Calculated properties

Task: estimate the r2SCAN on HSE06 geometries result for F on O's site next to interstitial H in alpha-Al2O3 [R-3c] (charge -1, spin 1/2, about C1 symmetry, nucleus: Al with 6 O at 1.79 to 2.00 Å, 3.22 Å from the atom with the most spin) (remark: this charge is never the stable one).
Answer: ²⁷Al C<sub>Q</sub> -6.22 MHz and ∫(ρ↑ − ρ↓) dV over the atom's Voronoi cell 0.010 electrons